DFT results

Formula  Space group  System  Method  Result
TaMoSe3Te  P3m1  -  rev-vdW-DF2  unit-cell parameter a 3.433 Å; c 13.27 Å
TaNbW2C4  P3m1  neutral Nb_Ta center, periodic cell with 32 atoms  AM05  D(E) averaged from about 0.4 eV below to about 0.4 eV above EF 0.355 states/eV per atom
ordered Hf0.25Zr0.75O2  Amm2  Nb_Zr center (site 2 of 2), 1 of 6 replaced  r2SCAN  substitutional energy 3.29 eV
YRu3AlSi  P-6m2  Ti_Y center, 1 of 6 replaced  PBEsol  unit-cell parameter a 5.450 Å; c 3.725 Å; average distance from the dopant site to its 20 nearest neighbors 3.245 Å; relative change in mean atomic volume -1.003 %
CuO  P42/mmc  at a (001) biaxial strain of +1%  PBEsol  D(E) averaged from about 0.4 eV below to about 0.4 eV above EF 0.580 states/eV per atom
PtBiTe  P213  -  PBE  enthalpy of formation -0.33 eV atom⁻¹
2H-AuAlO2  P63/mmc  (10-10) surface, 10.2 Å film  PBE  ionisation energy 4.90 eV
TiSi  Cmmm  W_Ti center, 1 of 16 replaced  PBE  D(E) averaged from about 0.4 eV below to about 0.4 eV above EF 0.630 states/eV per atom